Computed values

Compound	Symmetry	System	Functional	Remark	Result
RbCrCl3	C2/c	(110) surface, 12.0 Å film	HSE06	not the ground state	ionization energy 5.3 eV
Pd2AuSn4	R-3m	neutral Au-on-Pd antisite, 28-atom cell	r²SCAN	-	mean outward shift of the defect site's first shell of neighbours 0.060 Å; largest shift of a host atom 0.077 Å